At the r²SCAN level, Mn2OsSn in F-43m (same cell size and shape as Mn2FeSn) shows a lowest optical phonon at the zone centre (negative if imaginary) of 153.7 cm⁻¹.
At the LDA level, AuCu2In in Pmmm (on the lattice of AuAg2In) shows a theoretical band gap of 0.00 eV.